DFT results

compound  symmetry  system  theory  IP [eV]
GaGd3O6(010) slab  Cmc21, No. 36  terminated by 2 O over O, from the bulk band edges  HSE06  7.64